{"formula": "tetragonal VCu₇Ge₂", "sg": "I4/mmm", "xc": "PBEsol+DMFT", "largest long-lived d-shell local moment in the paramagnetic state [Bohr magnetons]": 2.869, "highest instantaneous on-site magnetic moment of the d electrons [Bohr magnetons]": 3.180}